DFT results

Compound  Case  Theory  Shortest bond of Al (at its best place at the wall) [Å]  Bader charge of Al (at its best place at the wall) [e]  Shortest bond of Al (in its preferred domain) [Å]  Bader charge of Al (in its preferred domain) [e]
Al_Hf defect at the head-to-tail 90° (011) domain wall in Pca21 Hf0.5Zr0.5O2  a twin that exchanges b and c, by the operation (a,c,b), cations ordered in planes that alternate along a, charge -1, defect at (0, 0, 0) of the non-polar parent's cell, one defect per 75 Å² of wall  r²SCAN+rVV10  1.92  2.60  1.91  2.60